densified non-crystalline SiO2, one N2 molecule, closest guest–host pair N···O at 2.39 Å, in one cell's bottleneck, bounded by a ring of 8 Si plus 8 O and centred 1.95 Å from the nearest atom of the glass without the guest by r2SCAN on r2SCAN+rVV10 geometries (remark: not checked against measurements; the glass is a bond-switching model) → permeation energy barrier ΔE_perm (top of the easiest pathway through the glass, with the free gas as zero) 1.56 eV, bottleneck energy of the easiest diffusion path through the glass, relative to the most stable site 1.58 eV